crystal; system; functional; remark; result
amorphous gallium-zinc oxide (1:5 Ga:Zn); O atom (bonded to 1 Ga and 3 Zn at 1.95 to 2.03 Å), defect-free, quenched sample 3; HSE06 on r2SCAN geometries; "such values missed their lab check; a learned potential made the glass"; C_Q(¹⁷O) 2.07 MHz
amorphous gallium-zinc oxide (1:2 Ga:Zn); O atom (bonded to 1 Ga and 2 Zn at 1.82 to 1.93 Å), defect-free, quenched sample 6; r2SCAN; "such values missed their lab check; a learned potential made the glass; the sign means little, as η is near 1"; "C_Q(¹⁷O) 4.71 MHz; electric field gradient asymmetry parameter 0.93"
amorphous indium-gallium oxide (1:1 In:Ga); O atom (bonded to 3 Ga at 1.87 to 2.01 Å), defect-free, quenched sample 7; HSE06 on r2SCAN geometries; "such values missed their lab check; a learned potential made the glass"; C_Q(¹⁷O) 5.16 MHz
amorphous indium-gallium oxide (1:2 In:Ga); "O atom (bonded to 2 In and 1 Ga; 3.10 Å from the defect) (the higher in coupling of 2 such) at an O vacancy holding one H (charge -1; as H on metal; the missing O was bonded to 1 In and 2 Ga; nearest metals Ga at 1.8 Å, In at 2.1 Å, Ga at 2.4 Å, In at 3.0 Å and Ga at 3.6 Å)"; LAK on r2SCAN geometries; "such values missed their lab check; a learned potential made the glass; it may ionize in a larger cell; metals trap two of the electrons, and in HSE06 such forms are almost never as stable as charge +1"; C_Q(¹⁷O) 4.89 MHz
amorphous In-Zn oxide (In:Zn = 2:1); "O atom (bonded to 3 In and 1 Zn; 3.97 Å from the defect) at interstitial H (charge -1; as H on metal; nearest metals Zn at 1.8 Å, In at 1.9 Å, Zn at 2.3 Å, Zn at 2.9 Å and In at 3.5 Å)"; LAK on r2SCAN geometries; "such values missed their lab check; a learned potential made the glass; usually not the lowest form at this charge"; C_Q(¹⁷O) 2.16 MHz
a-In–Ga–Zn–O with cation ratio In:Ga:Zn = 1:4:1; "O atom (bonded to 3 Ga; 3.98 Å from the defect) at an O vacancy (charge +2; the missing O was bonded to 2 Ga and 1 Zn; nearest metals Ga at 2.1 Å, Ga at 2.4 Å, Ga at 2.8 Å, Ga at 3.0 Å and Zn at 3.2 Å)"; LAK on r2SCAN geometries; "such values missed their lab check; a learned potential made the glass"; C_Q(¹⁷O) 5.08 MHz
amorphous indium-zinc oxide (1:2 In:Zn); "O atom (bonded to 2 In and 2 Zn; 2.88 Å from the defect) at an O vacancy with one H 3.9 Å away (charge -1; as H on metal; the missing O was bonded to 1 In and 3 Zn; the metals nearest to the vacant site are In at 1.7 Å, Zn at 1.8 Å, In at 2.4 Å, In at 2.5 Å and Zn at 3.2 Å)"; r2SCAN; "such values missed their lab check; a learned potential made the glass; it may ionize in a larger cell; metals trap two of the electrons, and in HSE06 such forms are almost never as stable as charge +1; includes a lasting rearrangement of the glass; the sign means little, as η is near 1"; "C_Q(¹⁷O) -1.42 MHz; electric field gradient asymmetry parameter 0.96"
amorphous In-Ga-Zn oxide (In:Ga:Zn = 1:3:2); O atom (bonded to 1 In and 3 Ga at 1.89 to 2.21 Å), defect-free, quenched sample 6; r2SCAN; "such values missed their lab check; a learned potential made the glass; the sign means little, as η is near 1"; "C_Q(¹⁷O) 3.53 MHz; electric field gradient asymmetry parameter 0.93"
amorphous InGaZnO4 (cooled at 270 K/ps); "O atom (bonded to 2 In and 1 Ga; to 2 In, 1 Ga and 1 Zn without the defect; 3.22 Å from the defect) at an O vacancy with one H 4.6 Å away (charge +1; as H on metal; the missing O was bonded to 1 In and 3 Zn; the metals nearest to the vacant site are Zn at 1.9 Å, Zn at 2.3 Å, In at 2.6 Å, Zn at 2.9 Å and Ga at 3.2 Å)"; HSE06 on r2SCAN geometries; "such values missed their lab check; a learned potential made the glass; includes a lasting rearrangement of the glass"; C_Q(¹⁷O) 2.65 MHz
amorphous In-Ga-Zn oxide (In:Ga:Zn = 5:1:6); "O atom (bonded to 2 In, 1 Ga and 1 Zn; 2.86 Å from the defect) at an O vacancy holding one H (charge +1; as H on metal; the missing O was bonded to 3 In and 1 Ga; nearest metals Ga at 1.7 Å, In at 2.4 Å, In at 2.4 Å, In at 2.8 Å and Zn at 3.5 Å)"; LAK on r2SCAN geometries; "such values missed their lab check; a learned potential made the glass; the sign means little, as η is near 1"; C_Q(¹⁷O) 2.53 MHz
a-In–Ga–Zn–O with cation ratio In:Ga:Zn = 4:1:1; "O atom (bonded to 3 In and 1 Zn; 3.73 Å from the defect) at interstitial H (charge -1; as a hydroxyl; nearest metals Ga at 2.5 Å, Ga at 2.5 Å, In at 2.6 Å, In at 2.7 Å and In at 2.8 Å)"; r2SCAN; "such values missed their lab check; a learned potential made the glass; the structure isn't a minimum in HSE06; metals trap two of the electrons, and in HSE06 such forms are almost never as stable as charge +1"; "C_Q(¹⁷O) 1.70 MHz; electric field gradient asymmetry parameter 0.51"
amorphous gallium-zinc oxide (2:1 Ga:Zn); "O atom (bonded to 2 Ga and 1 Zn; 2.99 Å from the defect) at an O vacancy (charge 0; the missing O was bonded to 2 Ga and 2 Zn; nearest metals Ga at 1.6 Å, Ga at 1.8 Å, Zn at 2.5 Å, Zn at 2.6 Å and Zn at 2.8 Å)"; r2SCAN; "such values missed their lab check; a learned potential made the glass"; "C_Q(¹⁷O) 5.76 MHz; electric field gradient asymmetry parameter 0.26"
Ga2O3 in the amorphous phase; "O atom (bonded to 3 Ga; 3.12 Å from the defect) at interstitial H (charge +1; as a hydroxyl; nearest metals Ga at 2.5 Å, Ga at 2.5 Å, Ga at 2.7 Å, Ga at 2.9 Å and Ga at 3.1 Å)"; r2SCAN; "such values missed their lab check; a learned potential made the glass"; "C_Q(¹⁷O) 5.87 MHz; electric field gradient asymmetry parameter 0.14"
a-In–Ga–Zn–O with cation ratio In:Ga:Zn = 1:1:2; "O atom (neighbours Ga at 1.86 Å (which has 4 O), In at 2.09 Å (5 O), In at 2.19 Å (6 O); 2.49 Å from the defect) at interstitial H (charge -1; as H on metal; nearest metals Zn at 1.6 Å, In at 1.9 Å, Ga at 2.5 Å, Ga at 3.0 Å and Ga at 3.4 Å)"; HSE06 on r2SCAN geometries; "such values missed their lab check; a learned potential made the glass; usually not the lowest form at this charge; includes a lasting rearrangement of the glass"; "C_Q(¹⁷O) 5.21 MHz; electric field gradient asymmetry parameter 0.37"
a-In–Ga–Zn–O with cation ratio In:Ga:Zn = 2:3:1; O atom (bonded to 2 In and 1 Ga at 1.86 to 2.14 Å) (the highest in coupling of 3 such), defect-free, quenched sample 3; r2SCAN; "such values missed their lab check; a learned potential made the glass"; "C_Q(¹⁷O) 5.03 MHz; electric field gradient asymmetry parameter 0.12"
amorphous indium-gallium oxide (1:5 In:Ga); "O atom (bonded to 3 Ga; 2.68 Å from the defect) at interstitial H (charge -1; as H on metal; nearest metals Ga at 1.5 Å, In at 2.2 Å, Ga at 2.7 Å, Ga at 3.1 Å and Ga at 3.2 Å)"; r2SCAN; "such values missed their lab check; a learned potential made the glass; usually not the lowest form at this charge"; "C_Q(¹⁷O) 5.14 MHz; electric field gradient asymmetry parameter 0.11"
amorphous gallium-zinc oxide (1:1 Ga:Zn); O atom (bonded to 2 Ga and 1 Zn at 1.86 to 1.93 Å), defect-free, quenched sample 7; HSE06 on r2SCAN geometries; "such values missed their lab check; a learned potential made the glass"; C_Q(¹⁷O) 5.07 MHz
amorphous In2O3; O atom (bonded to 3 In at 2.06 to 2.35 Å), defect-free, quenched sample 5; r2SCAN; "such values missed their lab check; a learned potential made the glass"; "C_Q(¹⁷O) 4.82 MHz; electric field gradient asymmetry parameter 0.32"
a-In–Ga–Zn–O with cation ratio In:Ga:Zn = 3:2:1; O atom (bonded to 3 In and 1 Zn at 2.02 to 2.21 Å), defect-free, quenched sample 4; HSE06 on r2SCAN geometries; "such values missed their lab check; a learned potential made the glass"; C_Q(¹⁷O) 1.66 MHz
amorphous indium-zinc oxide (1:5 In:Zn); O atom (bonded to 1 In and 3 Zn at 1.99 to 2.19 Å), defect-free, quenched sample 3; r2SCAN; "such values missed their lab check; a learned potential made the glass"; "C_Q(¹⁷O) -2.90 MHz; electric field gradient asymmetry parameter 0.50"
a-In–Ga–Zn–O with cation ratio In:Ga:Zn = 1:2:1; O atom (bonded to 2 Ga and 1 Zn at 1.88 to 2.01 Å), defect-free, quenched sample 8; r2SCAN; "such values missed their lab check; a learned potential made the glass"; "C_Q(¹⁷O) 4.90 MHz; electric field gradient asymmetry parameter 0.85"
amorphous indium-zinc oxide (1:3 In:Zn); "O atom (bonded to 1 In and 3 Zn; 3.67 Å from the defect) at interstitial H (charge -1; as H on metal; nearest metals In at 1.8 Å, Zn at 2.5 Å, Zn at 2.6 Å, Zn at 2.7 Å and Zn at 3.2 Å)"; LAK on r2SCAN geometries; "such values missed their lab check; a learned potential made the glass; usually not the lowest form at this charge; the sign means little, as η is near 1"; C_Q(¹⁷O) -1.39 MHz
amorphous In-Ga oxide (In:Ga = 2:1); O atom (bonded to 3 In at 2.12 to 2.15 Å), defect-free, quenched sample 5; r2SCAN; "such values missed their lab check; a learned potential made the glass"; "C_Q(¹⁷O) 4.75 MHz; electric field gradient asymmetry parameter 0.58"
a-In–Ga–Zn–O with cation ratio In:Ga:Zn = 2:1:3; O atom (bonded to 1 In, 1 Ga and 1 Zn at 1.85 to 2.14 Å), defect-free, quenched sample 7; HSE06 on r2SCAN geometries; "such values missed their lab check; a learned potential made the glass"; C_Q(¹⁷O) 4.42 MHz